First-principles data

| Formula | Space group | Case | Theory | Work function Φ [eV] |
|---|---|---|---|---|
| FePdSi4 | R-3m | (11-20) surface, 5.6 Å film | r2SCAN+rVV10 | 4.93 |